cubic KNaZn2F6 (Fm-3m, no. 225) by WC → theoretical smallest direct gap 3.435 eV
hexagonal Ti3Si3N8 (P-6, no. 174) by HSE03 → theoretical electronic band gap 2.85 eV
orthorhombic MgMn3F8 (Immm, no. 71) by MACE-MPA-0 (machine-learned potential) → V/N 13.4 Å³ per atom
cubic K2AgSbI6 (Fm-3m, no. 225), external pressure of 2 GPa by GGA-PBE → a 11.69 angstrom, density 4.451 g/cm^3, average distance from each atom to its closest neighbor 3.141 angstrom, average of the 6 shortest interatomic distances from the Sb site 2.959 angstrom
orthorhombic NaSi2N3 (Cmc21, no. 36), -1.6% uniaxial strain parallel to [010] by GGA-PBEsol → theoretical smallest direct gap 4.357 eV
Co3N4 (Fd-3m) by GGA-PBEsol → density of states N(E) averaged over approximately EF ± 0.4 eV 0.767 states/eV per atom
trigonal Sc5AlN6 (P31m, no. 157) by AM05 → theoretical electronic band gap 0.67 eV
LaBiAl2O6 (I-42m), +0.75% uniaxial strain along [100] by r²SCAN → unit cell dimension c 7.594 angstrom, density 7.625 g/cm^3, average distance from each atom to its closest neighbor 2.020 angstrom, shortest La nearest-neighbour distance 2.513 angstrom, largest La–ligand distance in the first coordination shell 2.862 angstrom, ⟨ε⊥⟩ -0.172 %
VNbCSi (R3m), on the lattice of TaNbCSi by LAK → density of states N(E) averaged over approximately EF ± 0.2 eV 0.842 states/eV per atom, mean magnitude of the group velocity on the Fermi surface 3.650 10⁵ m/s
tetragonal Sr2HfTiO6 (P4/mmm, no. 123) by r²SCAN → a 4.027 angstrom, unit cell dimension c 7.990 angstrom, density 6.376 g/cm^3, average distance from each atom to its closest neighbor 2.138 angstrom
orthorhombic TiPdSi4 (Amm2, no. 38) by SevenNet-l3i5 (machine-learned potential) → enthalpy of formation -0.34 eV/atom
monoclinic Co3NiSi8 (C2/m, no. 12), (001) biaxial strain, ε = -0.5% by GGA-PBEsol → largest Si–ligand distance in the first coordination shell 2.335 angstrom, strain perpendicular to the (001) plane 0.496 %
rhombohedral MgAl2SnO6 (R32, no. 155) by GGA-PBE → electron effective mass 0.30 m_0
Mg4TiSiO8 (P3m1) by r²SCAN → theoretical electronic band gap 5.00 eV
tetragonal Fe9Ga2Ge (I4/mmm, no. 139) by PET-OMat-S (machine-learned potential) → V/N 11.8 Å³ per atom
Pb3Sn3STe5 (Pmmm), -0.75% uniaxial strain along [001] by PET-OMAD-S (machine-learned potential) → V/N 31.0 Å³ per atom
cubic SrHfO3 (Pm-3m, no. 221), external pressure of 2 GPa by rSCAN (remark: without LO-TO splitting) → top zone-centre optical mode 616 cm⁻¹
L21 NbFe2Al, (001) biaxial strain, ε = +1.5% by GGA-PBEsol → lowest optical-branch frequency at the BZ center (negative for an imaginary mode) 222.5 cm⁻¹
monoclinic YGa2AlN4 (P2/m, no. 10) by r2SCAN+rVV10 → K0 189 GPa
trigonal B2NP (P-3m1, no. 164), external pressure of 3 GPa by GFN1-xTB (tight binding) → density of states N(E) averaged over approximately EF ± 0.2 eV 0.143 states/eV per atom
Fe4CSi3 (R3) by MACE-MPA-0 (machine-learned potential) → stiffness matrix element C44 72.48 GPa
trigonal SnWS3Se (P3m1, no. 156) by rev-vdW-DF2 → V/N 21.2 Å³ per atom
hexagonal Zn3CdTe4 (P63mc, no. 186) by Stillinger-Weber (force field) → V/N 29.7 Å³ per atom
rhombohedral Pb3W2O9 (R-3c, no. 167) by HSE06@PBE → theoretical smallest direct gap 4.387 eV